Simulation summary

MACE-MPA-0 (machine-learned potential) gives rhombohedral TaAlPb₂O₆ (space group R3̄, no. 148) an elastic stiffness coefficient c44 of 71.87 GPa, a Poisson's ratio ν_H in the Hill approximation of 0.292, a v_L (polycrystal) of 5.362 km s⁻¹, a polycrystalline transverse sound velocity of 2.907 km s⁻¹ and a Debye temperature (elastic) of 415.7 K.

B3PW91 gives monoclinic Mo₂HfO₈ (space group C2/c, no. 15) ((001)-plane biaxial strain: -1%) a calculated electronic band gap of 4.66 eV.